Calculated properties

SiGe [P3m1, #156] by DFT-PBEsol -> θ_D^el 453.0 K
KNbO2 [P63/mmc] by DFT-PBEsol -> θ_D^el 599.9 K
strontium magnesium germanide SrMgGe [P-6m2, #187] by DFT-PBEsol -> θ_D^el 270.2 K
indium nitride InN, +0.5% [0001] uniaxial strain by DFT-PBEsol -> θ_D^el 374.2 K; vs experiment: unstrained InN (wurtzite, P63mc): Debye temperature 660 K (calorimetric, calorimetry)
Y-Hg compound YHg2 [P6/mmm, #191] by DFT-PBEsol -> θ_D^el 202.7 K
Pb2TeSe [P4/mmm, #123] by DFT-PBEsol -> θ_D^el 192.7 K
α-Sn [Fd-3m], +0.5% biaxial strain in the (001) plane by DFT-PBEsol -> θ_D^el 199.1 K; vs experiment: unstrained Sn (gray, Fd-3m): Debye temperature 210 K
WPtGe2 [Fm-3m] by DFT-PBEsol -> θ_D^el 312.7 K